First-principles data

Compound, Space group, Case, Functional, Remark, Result
Na4MgZnSi2O8, P1, -, DFT (r2SCAN), -, formation energy referenced to the Pc phases of Na2MgSiO4 and Na2ZnSiO4 -0.153 meV/atom
orthorhombic In2ClBr, Amm2, "nanosheet, 1 layer", vdW-DF-cx, -, harmonic mean of the directional hole effective masses 0.596 m_e
rutile (TiO2), -, "neutral interstitial H atom, 24-atom cell, O-rich", DFT (PBEsol), -, E_form 0.2 eV
(0 0 1)-oriented orthorhombic CaBr2 surface, -, 8.6 Å film, hybrid DFT (HSE06), -, electron affinity 2.0 eV
tetragonal PbCaB4C4, I422, -, hybrid DFT (HSE06), -, calculated bandgap energy 0.7 eV
RuOCl2, -, "Ru-site Fe in a sheet, under -1% of biaxial strain in its plane, 25% Fe", RPBE, doubtful, density of states within about 0.4 eV of the Fermi energy 0.354 states/eV per atom; spin polarization near the Fermi level -29.67 %
LaBN2, P-1, "C substituting for N (site 5 of 6), 1 in 12", DFT (PBEsol), -, net spin magnetic moment per cell 1 μ_B; maximum spin magnetic moment on a single atom 0.245 μ_B
orthorhombic MoWNb2Se8, Pmm2, "neutral Nb vacancy (site 2 of 2), 24-atom cell", rev-vdW-DF2, -, density of states within about 0.4 eV of the Fermi energy 0.304 states/eV per atom